Simulation summary

MAX-phase Nb2GaC, ε_biax = +0.75% in the (0001) plane; HSE06; lowest optical phonon at the zone centre (negative if imaginary): 84.36 cm⁻¹
YZrZn2 in Fm-3m; SevenNet-l3i5 (machine-learned potential); bulk modulus: 80 GPa